formula	space group	system	theory	remark	¹⁷⁷Hf Fermi contact hyperfine interaction [MHz]	¹⁷⁷Hf anisotropic hyperfine parameter b (A∥ = a + 2b) [MHz]
monoclinic HfO2	P21/c	Y_Hf–C_O, charge +2, spin 1/2, on the O site with 3 Hf at a mean 2.08 Å, about C1 symmetry, nucleus: Hf with 6 O at 2.03 to 2.28 Å and 1 C at 2.52 Å, 2.52 Å from the atom with the most spin	HSE06	the isotropic part lacks core polarization	62.2	6.57